Computed values

We ran Tersoff (force field) on GeSi₃ (P4̄m2, #115) (biaxially strained by -1% in the (100) plane) and found that its strain energy per atom is 2.548 meV/atom and its mean in-plane stress σ_∥ (positive = tensile) is -2.006 GPa.

We ran PET-OMat-S (machine-learned potential) on HfNb₂N₃ (P2/m, #10) and found that its compression modulus is 267 GPa.

When Na5LiF6 (P-3m1) is calculated with GGA-PBE, the formation enthalpy is -2.7 eV/atom.

When RbScRu₂O₆ (I4̄2m, #121) (cell parameters taken from KScRu₂O₆) is calculated with optB86b-vdW, the electronic DOS in a window of about ±0.2 eV centered on the Fermi energy is 0.594 states/eV per atom.

When gold(I) sulfate (Au₂SO₄) (Fddd, #70) is calculated with HSE, the theoretical minimum direct energy gap is 2.560 eV.

We ran GGA-PBEsol on FeCo2NiB4 (Pm) (+1% uniaxial strain along [010]) and found that its mean atomic volume is 8 Å^3/atom.

We ran GGA-PBEsol on dimanganese arsenide (Mn₂As) (P4/nmm, #129) (-2.4% [110] uniaxial strain) and found that its a-axis lattice constant is 3.506 Å, its c lattice constant is 6.301 Å, its ρ_calc is 7.928 g cm⁻³, its mean distance to the closest neighbouring atom is 2.402 Å, its minimum first-shell distance around Mn is 2.396 Å and its longest Mn–neighbour distance in the first coordination sphere is 3.094 Å. Experiment gives unstrained Mn2As (C38 type, P4/nmm) a = 3.77, c = 6.28 Å.

We ran SevenNet-0 (machine-learned potential) on Nb₂ZrO₆ (Immm, #71) and found that its compression modulus is 204 GPa.